monoclinic ZrO2 in P21/c, Tc on Zr's site, charge -1, spin 1, about C1 symmetry, nucleus: Tc with 6 O at 2.00 to 2.22 Å, part of the defect and with the most spin
functional: PBEsol on HSE06 geometries
remark: transition-metal guests' couplings missed their lab check; the orbital term is left out, and may be large
isotropic ⁹⁹Tc hyperfine coupling a: -230 MHz
⁹⁹Tc dipolar hyperfine constant b (A∥ = a + 2b): 71.5 MHz

rutile TiO$_{2}$ in P4$_{2}$/mnm, no. 136, Tc$_{\mathrm{Ti}}$, charge 0, spin 3/2, about D2h symmetry, nucleus: Tc with 6 O at 1.99 to 2.00 Å, part of the defect and with the most spin
functional: r2SCAN on HSE06 geometries
remark: transition-metal guests' couplings missed their lab check; the orbital term is left out, and may be large
isotropic ⁹⁹Tc hyperfine coupling a: -320 MHz
⁹⁹Tc dipolar hyperfine constant b (A∥ = a + 2b): 2.72 MHz

MgO in Fm-3m, no. 225, Tc$_{\mathrm{Mg}}$, charge +2, spin 3/2, about Oh symmetry, nucleus: Tc with 6 O at 2.02 Å, part of the defect and with the most spin
functional: PBEsol on HSE06 geometries
remark: transition-metal guests' couplings missed their lab check; the orbital term is left out, and may be large
isotropic ⁹⁹Tc hyperfine coupling a: -233 MHz
⁹⁹Tc dipolar hyperfine constant b (A∥ = a + 2b): 0.00 MHz

monoclinic gallium(III) oxide, Ga-site Tc, charge +1, spin 3/2, on the Ga site with 6 O at a mean 2.00 Å, about Cs symmetry, nucleus: Tc with 6 O at 1.97 to 2.05 Å, part of the defect and with the most spin
functional: HSE06
remark: transition-metal guests' couplings missed their lab check; the orbital term is left out, and may be large
isotropic ⁹⁹Tc hyperfine coupling a: -335 MHz
⁹⁹Tc dipolar hyperfine constant b (A∥ = a + 2b): 4.35 MHz

3C-GaP, Ga-site Tc, charge -1, spin 1/2, about C3v symmetry, nucleus: Tc with 4 P at 2.29 to 2.33 Å, part of the defect and with the most spin
functional: r2SCAN on HSE06 geometries
remark: transition-metal guests' couplings missed their lab check; the orbital term is left out, and may be large
isotropic ⁹⁹Tc hyperfine coupling a: -125 MHz
⁹⁹Tc dipolar hyperfine constant b (A∥ = a + 2b): 88.8 MHz